DFT results

r2SCAN run on GaNi2Si (#123) finished: number of electrons in occupied 3p states per Si atom = 2.9, normalized first moment of the occupied Si 3p projected density of states about E_F = -5.91 eV
r2SCAN run on Bi2Rh2Mg (#59) finished: number of electrons in occupied 4d states per Rh atom = 8.6, normalized first moment of the occupied Rh 4d projected density of states about E_F = -2.43 eV, number of electrons in occupied 6s states per Bi atom = 1.8, normalized first moment of the occupied Bi 6s projected density of states about E_F = -11.52 eV, number of electrons in occupied 6p states per Bi atom = 3.3, normalized first moment of the occupied Bi 6p projected density of states about E_F = -3.87 eV
r2SCAN run on Pt5SrAs2 (#71) finished: number of electrons in occupied 5d states per Pt atom = 9.0, normalized first moment of the occupied Pt 5d projected density of states about E_F = -3.51 eV, number of electrons in occupied 4s states per As atom = 1.6, normalized first moment of the occupied As 4s projected density of states about E_F = -12.54 eV, number of electrons in occupied 4p states per As atom = 3.6, normalized first moment of the occupied As 4p projected density of states about E_F = -5.40 eV
r²SCAN+U+rVV10 run on UCuCl6 (#12) finished: number of electrons in occupied 3d states per Cu atom = 9.8, VBM-referenced center of mass of the occupied Cu 3d partial DOS = -1.57 eV, number of electrons in occupied 6d states per U atom = 2.4, number of electrons in occupied 5f states per U atom = 2.7, VBM-referenced center of mass of the occupied U 5f partial DOS = -1.67 eV, number of electrons in occupied 3p states per Cl atom = 5.2
r2SCAN run on Sc8OSe4S3 (R-3m) finished: number of electrons in occupied 3d states per Sc atom = 1.8, normalized first moment of the occupied Sc 3d projected density of states about E_F = -3.07 eV, number of electrons in occupied 2p states per O atom = 5.0, normalized first moment of the occupied O 2p projected density of states about E_F = -6.33 eV, number of electrons in occupied 4p states per Se atom = 4.8, normalized first moment of the occupied Se 4p projected density of states about E_F = -4.75 eV
r²SCAN+rVV10 run on Rb2B2Se7 (C2/c) finished: number of electrons in occupied 4p states per Rb atom = 6.0, VBM-referenced center of mass of the occupied Rb 4p partial DOS = -10.46 eV, number of electrons in occupied 2p states per B atom = 2.4, number of electrons in occupied 4p states per Se atom = 4.3, VBM-referenced center of mass of the occupied Se 4p partial DOS = -2.49 eV
r²SCAN+rVV10 run on GdLiPo2 (#166) finished: number of electrons in occupied 5d states per Gd atom = 1.9, VBM-referenced center of mass of the occupied Gd 5d partial DOS = -2.40 eV, number of electrons in occupied 4f states per Gd atom = 7.1, VBM-referenced center of mass of the occupied Gd 4f partial DOS = -5.53 eV, number of electrons in occupied 6p states per Po atom = 4.7, VBM-referenced center of mass of the occupied Po 6p partial DOS = -2.01 eV
r2SCAN run on La2Pt4Ga3Bi (P-4m2) finished: number of electrons in occupied 6p states per Bi atom = 3.1, normalized first moment of the occupied Bi 6p projected density of states about E_F = -4.01 eV
r2SCAN run on AlAg15Mg4 (#123) finished: number of electrons in occupied 4d states per Ag atom = 9.9, normalized first moment of the occupied Ag 4d projected density of states about E_F = -5.14 eV, number of electrons in occupied 3p states per Al atom = 2.7, normalized first moment of the occupied Al 3p projected density of states about E_F = -3.40 eV
r2SCAN run on Al3Pd2NiSc3 (#189) finished: number of electrons in occupied 3d states per Sc atom = 1.8, normalized first moment of the occupied Sc 3d projected density of states about E_F = -2.13 eV, number of electrons in occupied 3d states per Ni atom = 8.9, normalized first moment of the occupied Ni 3d projected density of states about E_F = -2.17 eV, number of electrons in occupied 4d states per Pd atom = 9.3, normalized first moment of the occupied Pd 4d projected density of states about E_F = -3.84 eV
r2SCAN run on La5B3O13 (#176) finished: number of electrons in occupied 2p states per O atom = 4.7, normalized first moment of the occupied O 2p projected density of states about E_F = -1.99 eV
r²SCAN+U+rVV10 run on FeSb2O3Br2 (#2) finished: number of electrons in occupied 3d states per Fe atom = 6.2, VBM-referenced center of mass of the occupied Fe 3d partial DOS = -3.38 eV, number of electrons in occupied 5s states per Sb atom = 1.6, VBM-referenced center of mass of the occupied Sb 5s partial DOS = -7.06 eV, number of electrons in occupied 5p states per Sb atom = 1.6, VBM-referenced center of mass of the occupied Sb 5p partial DOS = -4.15 eV